First-principles data

| formula | system | method | remark | initial-state In 1s binding-energy shift (relative to its element's mean in the defect-free film) [eV] | initial-state In 1s binding-energy shift (relative to the same atom without the defect) [eV] |
|---|---|---|---|---|---|
| amorphous InGaZnO4 | In atom (bonded to 5 O and 1 H; to 5 O without the defect; 1.96 Å from the defect) at interstitial H (charge -1; as H on metal; nearest metals In at 1.8 Å, In at 2.0 Å, Ga at 2.7 Å, Zn at 2.7 Å and Zn at 3.0 Å) | r2SCAN meta-GGA | not checked against measurements; a learned potential made the glass; usually not the lowest form at this charge; includes a lasting rearrangement of the glass; without the cell's charged background, about 0.2 eV higher per unit of positive charge; with the core hole its sign may differ | -0.09 | 0.19 |
| amorphous In-Ga-Zn-O (In:Ga:Zn = 2:2:1) | In atom (bonded to 6 O; 3.38 Å from the defect) at interstitial H (charge -1; as a hydroxyl; nearest metals Ga at 2.3 Å, In at 2.6 Å, In at 2.7 Å, Ga at 2.7 Å and In at 2.9 Å) | r2SCAN meta-GGA | not checked against measurements; a learned potential made the glass; the structure isn't a minimum in HSE06; metals trap two of the electrons, and in HSE06 such forms are almost never as stable as charge +1; without the cell's charged background, about 0.2 eV higher per unit of positive charge; with the core hole its sign may differ | 0.13 | 0.19 |
| amorphous In-Ga-Zn-O (In:Ga:Zn = 2:1:1) | In atom (bonded to 5 O; 2.85 Å from the defect) at interstitial H (charge -1; as a hydroxyl; nearest metals Zn at 2.4 Å, Zn at 2.5 Å, In at 2.6 Å, In at 2.8 Å and In at 3.0 Å) | r2SCAN meta-GGA | not checked against measurements; a learned potential made the glass; metals trap two of the electrons, and in HSE06 such forms are almost never as stable as charge +1; without the cell's charged background, about 0.2 eV higher per unit of positive charge; with the core hole its sign may differ | 0.11 | 0.10 |
| amorphous indium gallium oxide with an atomic In:Ga ratio of 3:1 | In atom (with a share of the trapped electrons; neighbours O at 2.15, 2.18, 2.21 and 2.29 Å; nearest metal In at 3.12 Å; 3.82 Å from the defect) at interstitial H (charge -1; as a hydroxyl; nearest metals In at 2.6 Å, In at 2.6 Å, In at 3.2 Å, Ga at 3.2 Å and In at 3.3 Å) | r2SCAN meta-GGA | not checked against measurements; a learned potential made the glass; it may ionize in a larger cell; metals trap two of the electrons, and in HSE06 such forms are almost never as stable as charge +1; without the cell's charged background, about 0.2 eV higher per unit of positive charge; with the core hole its sign may differ | 0.42 | 0.06 |
| amorphous In-Ga-Zn oxide (In:Ga:Zn = 10:1:1) | In atom (with a share of the trapped electrons; neighbours O at 2.15, 2.23 and 2.29 Å; nearest metal Zn at 2.72 Å; 3.75 Å from the defect) at interstitial H (charge -1; as a hydroxyl; nearest metals Zn at 2.5 Å, In at 2.6 Å, In at 2.7 Å, In at 3.4 Å and In at 3.6 Å) | r2SCAN meta-GGA | not checked against measurements; a learned potential made the glass; it may ionize in a larger cell; metals trap two of the electrons, and in HSE06 such forms are almost never as stable as charge +1; includes a lasting rearrangement of the glass; without the cell's charged background, about 0.2 eV higher per unit of positive charge; with the core hole its sign may differ | 0.31 | -0.07 |
| amorphous In-Ga-Zn-O (In:Ga:Zn = 1:1:2) | In atom (bonded to 5 O; 2.95 Å from the defect) at an O vacancy holding two H (charge 0; as two H on metals; the missing O was bonded to 1 In and 3 Zn; nearest metals Zn at 1.8 Å, In at 2.1 Å, Zn at 2.1 Å, Zn at 2.6 Å and Zn at 3.5 Å) | r2SCAN meta-GGA | not checked against measurements; a learned potential made the glass; with the core hole its sign may differ | -0.39 | 0.14 |
| amorphous indium zinc oxide with an atomic In:Zn ratio of 1:3 | In atom (bonded to 5 O; 2.82 Å from the defect) at an O vacancy (charge +2; the missing O was bonded to 3 In and 1 Zn; nearest metals Zn at 1.7 Å, In at 2.6 Å, In at 2.7 Å, In at 2.8 Å and Zn at 3.2 Å) | r2SCAN meta-GGA | not checked against measurements; a learned potential made the glass; includes a lasting rearrangement of the glass; without the cell's charged background, about 0.2 eV higher per unit of positive charge; with the core hole its sign may differ | 0.34 | 0.12 |
| amorphous In-Ga-Zn-O (In:Ga:Zn = 2:1:2) | In atom (neighbours O at 2.10, 2.18, 2.26 and 2.28 Å; H at 1.73 Å; nearest metal Zn at 3.05 Å; 1.73 Å from the defect) at an O vacancy holding two H (charge 0; as two H on metals; the missing O was bonded to 1 In, 1 Ga and 2 Zn; nearest metals Zn at 2.0 Å, Zn at 2.0 Å, Ga at 2.5 Å, In at 2.8 Å and Zn at 3.1 Å) | r2SCAN meta-GGA | not checked against measurements; a learned potential made the glass; includes a lasting rearrangement of the glass; with the core hole its sign may differ | 0.16 | -0.04 |
| amorphous In-Ga-Zn-O (In:Ga:Zn = 5:1:6) | In atom (bonded to 6 O; 3.51 Å from the defect) at interstitial H (charge -1; as a hydroxyl; nearest metals Zn at 2.4 Å, Zn at 2.5 Å, In at 2.6 Å, In at 2.6 Å and In at 3.1 Å) | r2SCAN meta-GGA | not checked against measurements; a learned potential made the glass; it may ionize in a larger cell; metals trap two of the electrons, and in HSE06 such forms are almost never as stable as charge +1; includes a lasting rearrangement of the glass; without the cell's charged background, about 0.2 eV higher per unit of positive charge; with the core hole its sign may differ | -0.35 | -0.03 |
| amorphous indium zinc oxide with an atomic In:Zn ratio of 1:2 | In atom (bonded to 4 O and 1 H; to 5 O without the defect; 2.25 Å from the defect) at interstitial H (charge -1; as H on metal; nearest metals Zn at 1.6 Å, In at 2.3 Å, In at 2.5 Å, Zn at 2.8 Å and In at 3.1 Å) | r2SCAN meta-GGA | not checked against measurements; a learned potential made the glass; the structure isn't a minimum in HSE06; usually not the lowest form at this charge; includes a lasting rearrangement of the glass; without the cell's charged background, about 0.2 eV higher per unit of positive charge; with the core hole its sign may differ | -0.13 | 0.09 |
| amorphous In-Zn oxide (In:Zn = 5:1) | In atom (bonded to 5 O; 3.52 Å from the defect) at an O vacancy (charge 0; the missing O was bonded to 1 In and 2 Zn; nearest metals In at 1.7 Å, Zn at 1.7 Å, Zn at 2.6 Å, In at 3.5 Å and In at 3.6 Å) | r2SCAN meta-GGA | not checked against measurements; a learned potential made the glass; with the core hole its sign may differ | -0.31 | -0.10 |
| amorphous In-Ga-Zn-O (In:Ga:Zn = 3:2:1) | In atom (bonded to 5 O and 1 H; to 5 O without the defect; 1.92 Å from the defect) at interstitial H (charge -1; as H on metal; nearest metals In at 1.9 Å, In at 1.9 Å, Zn at 2.7 Å, In at 3.2 Å and In at 3.3 Å) | r2SCAN meta-GGA | not checked against measurements; a learned potential made the glass; usually not the lowest form at this charge; without the cell's charged background, about 0.2 eV higher per unit of positive charge; with the core hole its sign may differ | 0.18 | -0.12 |
| amorphous In-Ga-Zn-O (In:Ga:Zn = 1:1:4) | In atom (bonded to 6 O; 3.76 Å from the defect) at an O vacancy holding one H (charge -1; as H on metal; the missing O was bonded to 1 In and 3 Zn; nearest metals Zn at 1.6 Å, Zn at 1.8 Å, In at 2.0 Å, Zn at 2.1 Å and Zn at 3.5 Å) | r2SCAN meta-GGA | not checked against measurements; a learned potential made the glass; it may ionize in a larger cell; metals trap two of the electrons, and in HSE06 such forms are almost never as stable as charge +1; without the cell's charged background, about 0.2 eV higher per unit of positive charge; with the core hole its sign may differ | 0.30 | -0.01 |
| amorphous In-Ga-Zn oxide (In:Ga:Zn = 4:1:1) | In atom (bonded to 6 O; to 5 O without the defect; 3.80 Å from the defect) at interstitial H (charge +1; as a hydroxyl; nearest metals Zn at 2.4 Å, In at 2.5 Å, In at 2.6 Å, In at 2.7 Å and In at 2.7 Å) | r2SCAN meta-GGA | not checked against measurements; a learned potential made the glass; without the cell's charged background, about 0.2 eV higher per unit of positive charge; with the core hole its sign may differ | 0.07 | -0.14 |
| glassy In₂O₃ | In atom (bonded to 5 O; 2.81 Å from the defect) at interstitial H (charge -1; as H on metal; nearest metals In at 1.9 Å, In at 2.0 Å, In at 2.8 Å, In at 2.8 Å and In at 3.3 Å) | r2SCAN meta-GGA | not checked against measurements; a learned potential made the glass; usually not the lowest form at this charge; without the cell's charged background, about 0.2 eV higher per unit of positive charge; with the core hole its sign may differ | -0.17 | -0.09 |
| amorphous In-Ga-Zn-O (In:Ga:Zn = 3:1:1) | In atom (with a share of the trapped electrons; neighbours O at 2.14, 2.17, 2.20 and 2.34 Å; nearest metal Ga at 2.73 Å; 1.45 Å from the defect) at an O vacancy (charge 0; the missing O was bonded to 2 In, 1 Ga and 1 Zn; nearest metals In at 1.4 Å, Ga at 1.7 Å, Zn at 2.5 Å, In at 2.5 Å and In at 3.7 Å) | r2SCAN meta-GGA | not checked against measurements; a learned potential made the glass; with the core hole its sign may differ | 0.28 | 0.63 |